Compound  Case  Theory  Remark  Result
a-Nb$_2$O$_5$  reaction Nb-O + NH3 → Nb-NH2 + H-O of one molecule with one Nb-O bond, for cleavage of one 1.84 Å bond selected for a low transition-state energy, where the attacked Nb has 5 O neighbors and the departing O has 2 Nb neighbors, with an Nb–O–Nb angle of 132°  r²SCAN+rVV10  barely checked against measurements; a learned potential made the glass; other bonds change too; probably about 0.2 eV too low, to judge by coupled cluster on molecules; the search is unsure in glasses with a metal  transition-state energy (relative to the free gas and the empty glass) -0.27 eV; activation barrier (from the molecule's lowest state beside the bond) 1.20 eV
a-Si$_4$O$_5$N$_2$  reaction Si-N + HCl → Si-Cl + H-N of one molecule with one Si-N bond, for a single 1.75 Å bond selected for its low transition-state energy, attacked Si coordinated by 2 O and 2 N, leaving N by 3 Si at 115° and 129° to that bond  PBE0-D3(BJ) on r²SCAN+rVV10 geometries  barely checked against measurements; a learned potential made the glass; probably about 0.2 eV too low, to judge by coupled cluster on molecules; the attacked bond doesn't fully break  transition-state energy (relative to the free gas and the empty glass) 0.09 eV; activation barrier (from the molecule's lowest state beside the bond) 0.55 eV
a-As$_2$Se$_3$  reaction Se-Se + HF → Se-F + H-Se of one molecule with one Se-Se bond, average of 3 typical bonds  PBE0-D3(BJ) on r²SCAN+rVV10 geometries  barely checked against measurements; a learned potential made the glass; probably about 0.2 eV too low, to judge by coupled cluster on molecules; many such bonds gave no path; at some sites the attacked bond doesn't fully break  transition-state energy (relative to the free gas and the empty glass) 2.04 eV; activation barrier (from the molecule's lowest state beside the bond) 2.34 eV
2×1-reconstructed Si$_{0.5}$Ge$_{0.5}$(100) surface, one Cl per dimer atom  etch step (*Si)SiCl3 + Cl(g) → *Si• + SiCl4(g) (Cl• breaking the last Si-Si back bond; once the site has reacted with 2 Cl2), Si site, starting bond distances to Cl/Cl/Cl/Si = 2.05/2.06/2.06/2.46 Å, 1.22 nm² cell  rev-vdW-DF2//r²SCAN+rVV10  r2SCAN+rVV10 missed its lab check on barriers; includes the strain of a crowded layer; one random arrangement of the alloy; semilocal DFT tends to lower or remove radicals' barriers; without the halogen atom's spin-orbit coupling  transition-state energy (relative to the separated reactants) -0.20 eV
a-Hf$_2$Si$_2$O$_5$N$_2$  reaction Si-N + H2 → Si-H + H-N of one molecule with one Si-N bond, at one 1.74 Å bond picked as typical, with the attacked Si bonded to 1 O and 3 N, and the leaving N to 2 Si and 1 Hf at angles of 91° and 138° to the bond  rev-vdW-DF2 on r²SCAN+rVV10 geometries  barely checked against measurements; a learned potential made the glass; other bonds change too; probably about 0.2 eV too low, to judge by coupled cluster on molecules; the search is unsure in glasses with a metal; the attacked bond doesn't fully break  transition-state energy (relative to the free gas and the empty glass) 2.62 eV; activation barrier (from the molecule's lowest state beside the bond) 2.78 eV
silicon-rich hydrogenated amorphous silicon nitride (SiN:H) with 13% H (modelled as Si52N56H16)  reaction Si-H + HCl → Si-Cl + H2 of one molecule with one Si-H bond, at one 1.48 Å bond picked for a low transition state, with the attacked Si bonded to 1 H and 3 N, and the leaving H to 1 Si  r²SCAN+rVV10  barely checked against measurements; the glass is a bond-switching model; probably about 0.2 eV too low, to judge by coupled cluster on molecules  transition-state energy (relative to the free gas and the empty glass) 0.75 eV; activation barrier (from the molecule's lowest state beside the bond) 1.13 eV
a-MgSiO$_3$  reaction Si-O + H2 → Si-H + H-O of one molecule with one Si-O bond, single typical site, bond length 1.73 Å, target Si coordination: 4 O, leaving O coordination: 2 Si and 1 Mg, angles to the bond at O: 94°, 158°  r²SCAN on r²SCAN+rVV10 geometries  barely checked against measurements; a learned potential made the glass; other bonds change too; probably about 0.2 eV too low, to judge by coupled cluster on molecules; the search is unsure in glasses with a metal; a higher saddle may lie on the way  transition-state energy (relative to the free gas and the empty glass) 2.69 eV; activation barrier (from the molecule's lowest state beside the bond) 1.54 eV
a-GeS$_2$  reaction Ge-S + H2 → Ge-H + H-S of one molecule with one Ge-S bond, attack on Ge bonded to 4 S, cleaving one typical 2.22 Å bond to S that bridges 2 Ge at 106°  r²SCAN on r²SCAN+rVV10 geometries  barely checked against measurements; a learned potential made the glass; probably about 0.2 eV too low, to judge by coupled cluster on molecules  transition-state energy (relative to the free gas and the empty glass) 2.07 eV; activation barrier (from the molecule's lowest state beside the bond) 2.07 eV
a-ZnSnO$_3$  reaction Sn-O + H2O → Sn-OH + H-O of one molecule with one Sn-O bond, 2.29 Å bond (low-product choice), Sn attacked with 6 O neighbours, leaving O with 2 Zn and 2 Sn neighbours at 97°, 102° and 133° to the bond  r²SCAN+rVV10  barely checked against measurements; a learned potential made the glass; other bonds change too; probably about 0.2 eV too low, to judge by coupled cluster on molecules; the search is unsure in glasses with a metal; the attacked bond doesn't fully break  transition-state energy (relative to the free gas and the empty glass) 0.99 eV; activation barrier (from the molecule's lowest state beside the bond) 1.59 eV
a-InGaZnO$_4$  reaction Zn-O + NH3 → Zn-NH2 + H-O of one molecule with one Zn-O bond, one representative 1.97 Å bond forming angles of 92°, 115° and 139° at O, with 5 O ligands on the attacked Zn and 1 Zn and 3 In on the leaving O  PBE0-D3(BJ) on r²SCAN+rVV10 geometries  barely checked against measurements; a learned potential made the glass; other bonds change too; probably about 0.2 eV too low, to judge by coupled cluster on molecules; the search is unsure in glasses with a metal; the attacked bond doesn't fully break  transition-state energy (relative to the free gas and the empty glass) 1.73 eV
a-La$_2$Si$_2$O$_7$  reaction La-O + H2 → La-H + H-O of one molecule with one La-O bond, one typical site with d(La–O) = 2.43 Å, CN(attacked La) = 8 O, CN(leaving O) = 1 Si + 2 La, angles at O = 108° and 157° to this bond  rev-vdW-DF2 on r²SCAN+rVV10 geometries  barely checked against measurements; a learned potential made the glass; other bonds change too; probably about 0.2 eV too low, to judge by coupled cluster on molecules; the search is unsure in glasses with a metal; the attacked bond doesn't fully break  transition-state energy (relative to the free gas and the empty glass) 1.83 eV
OH-containing amorphous SiO$_2$ (OH/Si molar ratio 1/6, cell composition Si$_{36}$O$_{75}$H$_6$)  reaction Si-O + CH3OH → Si-OCH3 + H-O of one molecule with one Si-O bond, lowest obtained in a survey of bonds of the same type  PBE0-D3(BJ) on r²SCAN+rVV10 geometries  barely checked against measurements; the glass is a bond-switching model; probably about 0.2 eV too low, to judge by coupled cluster on molecules  transition-state energy (relative to the free gas and the empty glass) 0.17 eV
α-cristobalite SiO$_2$(101) at a hydroxyl coverage of 4.9 nm⁻² (one OH per silanol Si)  reaction Zn-O-H* + SiH(NMe2)3 → Zn-O-SiH(NMe2)2* + HNMe2 (next cycle's ligand exchange; following O-H* + ZnMe2 → O-ZnMe* + CH4 and then O-ZnMe* + H2O → O-Zn(OH)* + CH4; the grafted Zn is bonded to one O and one OH of the surface), lateral cell size 1.63 nm²  RPBE//r²SCAN+rVV10  r2SCAN+rVV10 missed its lab check on barriers; a higher saddle may lie on the way; the barrier may be largely the molecule's release from another site; the reference surface relaxed to a lower form  transition-state energy (relative to the separated reactants) 0.44 eV
amorphous SiOCN with 11 at.% H (Si$_{40}$O$_{40}$N$_{18}$C$_{10}$H$_{14}$ model)  reaction Si-N + CH3OH → Si-OCH3 + H-N of one molecule with one Si-N bond, one representative bond, r = 1.78 Å, attacked atom Si (neighbors O ×1, N ×2, C ×1), leaving atom N (neighbors Si ×3, angles to the bond 109°/126°)  PBE0-D3(BJ) on r²SCAN+rVV10 geometries  barely checked against measurements; the glass is a bond-switching model; probably about 0.2 eV too low, to judge by coupled cluster on molecules; the attacked bond doesn't fully break; a higher saddle may lie on the way  transition-state energy (relative to the free gas and the empty glass) 2.03 eV; activation barrier (from the molecule's lowest state beside the bond) 2.21 eV
a-GeSe  reaction Ge-Se + H2O → Ge-OH + H-Se of one molecule with one Ge-Se bond, at a typical bond of length 2.37 Å, where the Ge under attack has 2 Se and 2 Ge neighbors and the departing Se has 2 Ge, at 107° to the bond  rev-vdW-DF2 on r²SCAN+rVV10 geometries  barely checked against measurements; a learned potential made the glass; probably about 0.2 eV too low, to judge by coupled cluster on molecules; the highest of 2 saddles  transition-state energy (relative to the free gas and the empty glass) 1.48 eV
amorphous Si:H at 10 at.% H concentration (cell composition H$_{12}$Si$_{108}$)  reaction Si-Si + HCl → Si-Cl + H-Si of one molecule with one Si-Si bond, Si bonded to 4 Si is attacked and Si bonded to 4 Si leaves, its back bonds at 62°, 111° and 138° to the one 2.29 Å bond chosen for a low TS  rev-vdW-DF2 on r²SCAN+rVV10 geometries  barely checked against measurements; a learned potential made the glass; some cells of the glass have a lower form; probably about 0.2 eV too low, to judge by coupled cluster on molecules; the attacked bond doesn't fully break  transition-state energy (relative to the free gas and the empty glass) -0.09 eV